DFT results

| Formula | System | Functional | Remark | Electric quadrupole coupling constant C_Q of the O-17 nucleus [MHz] |
|---|---|---|---|---|
| InGaZnO₄ (amorphous) | O atom (bonded to 3 In; 2.99 Å from the defect) at an O vacancy holding one H (charge -1; as H on metal; the missing O was bonded to 1 In, 1 Ga and 2 Zn; nearest metals Ga at 1.7 Å, Zn at 2.0 Å, Zn at 2.4 Å, In at 3.1 Å and Ga at 3.2 Å) | LAK on r²SCAN geometries | such values missed their lab check; a learned potential made the glass; it may ionize in a larger cell; metals trap two of the electrons, and in HSE06 such forms are almost never as stable as charge +1 | 4.91 |